First-principles data

| Formula | Space group | Functional | Result |
|---|---|---|---|
| Cr3Ni | Pm-3n | r2SCAN meta-GGA | mean Bader basin volume (Cr) 11.5 Å³; mean Bader basin volume (Ni) 14.1 Å³ |
| Ra3ThTe7 | Imm2, #44 | r2SCAN+rVV10 | mean Bader basin volume (Ra) 33.1 Å³; mean Bader basin volume (Th) 23.3 Å³; mean Bader basin volume (Te) 45.4 Å³ |
| PdCu3Au3 | R-3, #148 | r2SCAN meta-GGA | mean Bader basin volume (Pd) 15.7 Å³; mean Bader basin volume (Cu) 11.3 Å³; mean Bader basin volume (Au) 17.7 Å³ |
| CaYB12 | Fm-3m | r2SCAN meta-GGA | mean Bader basin volume (Ca) 12.9 Å³; mean Bader basin volume (Y) 15.2 Å³; mean Bader basin volume (B) 9.2 Å³ |
| Cs2NpTe3 | Cmcm, #63 | r2SCAN+rVV10 | mean Bader basin volume (Cs) 42.7 Å³; mean Bader basin volume (Np) 26.7 Å³; mean Bader basin volume (Te) 55.4 Å³ |
| Sr3CuSb2O9 | C2/m, #12 | r2SCAN+U | mean Bader basin volume (Sr) 16.2 Å³; mean Bader basin volume (Cu) 8.4 Å³; mean Bader basin volume (Sb) 8.6 Å³; mean Bader basin volume (O) 13.1 Å³ |
| ZnCN2 | I-42d | r2SCAN meta-GGA | mean Bader basin volume (Zn) 11.3 Å³; mean Bader basin volume (C) 6.9 Å³; mean Bader basin volume (N) 17.0 Å³ |
| Sr2AgIn6 | P-3m1 | r2SCAN meta-GGA | mean Bader basin volume (Sr) 21.2 Å³; mean Bader basin volume (Ag) 25.3 Å³; mean Bader basin volume (In) 29.5 Å³ |
| KBa2Nb3O10 | P4/mmm, #123 | r2SCAN meta-GGA | mean Bader basin volume (K) 23.8 Å³; mean Bader basin volume (Ba) 20.9 Å³; mean Bader basin volume (Nb) 9.5 Å³; mean Bader basin volume (O) 15.0 Å³ |
| Y2Sc3Pd2 | C2/m, #12 | r2SCAN meta-GGA | mean Bader basin volume (Y) 21.5 Å³; mean Bader basin volume (Sc) 17.7 Å³; mean Bader basin volume (Pd) 34.9 Å³ |
| Y2Pd4Ga3Sn | P-4m2 | r2SCAN meta-GGA | mean Bader basin volume (Y) 16.3 Å³; mean Bader basin volume (Pd) 21.9 Å³; mean Bader basin volume (Ga) 16.2 Å³; mean Bader basin volume (Sn) 20.9 Å³ |
| C16H13NO | P-1 | r2SCAN+rVV10 | mean Bader basin volume (C) 10.4 Å³; mean Bader basin volume (H) 6.2 Å³; mean Bader basin volume (O) 17.2 Å³; mean Bader basin volume (N) 14.0 Å³ |